* TaHCp2 adsorbed on N-terminated ε-TaN(10-11): rev-vdW-DF2 (remark: this method missed its lab check; a pose with a barely broken bond is lower; some starts fell apart, so it may be short-lived) formation energy w.r.t. Ta(s) + CH4(g) + H2(g) 8.03 eV
* CH3C(CH2)(CH3)NH2 adsorbed on the Rh(111) surface: r2SCAN+rVV10//rev-vdW-DF2 (remark: the same calculation in rev-vdW-DF2 missed its lab check; the slab's lower magnetic state isn't used) formation energy taking CH4(g), NH3(g) and H2(g) as reference states 1.78 eV
* SiH2F adsorbed on the W(110) surface: rev-vdW-DF2 (remark: this method missed its lab check) formation energy taking HF(g), SiH4(g) and H2(g) as reference states -3.43 eV
* N vacancy near the interface of SiO2 on Si3N4, 5.8 Å from interface 1 on the amorphous Si3N4 side, bonded to 3 Si atoms, EF at the valence-band top of amorphous Si3N4, relative to molecular N2: HISS (remark: one site in one model; includes a wider rearrangement of the stack; not converged with the cell's size; not checked against measurements) E^f (q = +3) -0.68 eV
* CCH2CH2C adsorbed on Ir(111) precovered with 5.8 O per nm², 1.03 nm² cell: RPBE//rev-vdW-DF2 (remark: the same calculation in rev-vdW-DF2 missed its lab check on clean surfaces) formation energy relative to CH4(g) and H2(g) 4.90 eV, ΔΔE_ads vs. clean surface (positive = weaker binding) 0.87 eV
* a-InGaZnO (In:Ga:Zn = 2:3:1) with one O atom replaced by N, at an O site originally bonded to Ga at 1.86 Å, In at 2.05 Å, Ga at 2.23 Å, Fermi level at the conduction band minimum, against ½N2 and ½O2: DD-PBE0 (remark: a learned potential made the glass; not checked against measurements, and a related check on crystals missed; a single hole may be bound too weakly; one site in one model; may include the glass's own relaxation) defect formation energy E^f[X^q] for q = 0 4.51 eV
* interstitial H in non-crystalline In-Ga oxide of metal ratio In:Ga = 1:2, mean over 7 sites with 2 Ga around the hydroxyl's O, Fermi level at the conduction band minimum, against ½H2: HSE06 hybrid DFT (remark: a learned potential made the glass; not checked against measurements) defect formation energy E^f[X^q] for q = +1 -0.63 eV
* MoO on the Si-precovered (16.9 atoms nm⁻²), Si-terminated tetragonal MoSi2(112) surface, periodic surface cell of 1.24 square nanometres: RPBE//rev-vdW-DF2 (remark: the same calculation in rev-vdW-DF2 missed its lab check on clean surfaces; the surface itself rearranges; the layer rearranges into a lower form than its reference; the layer has a lower arrangement that the search missed) formation energy w.r.t. Mo(s) + H2O(g) + H2(g) -0.12 eV, ΔΔE_ads vs. clean surface (positive = weaker binding) 0.43 eV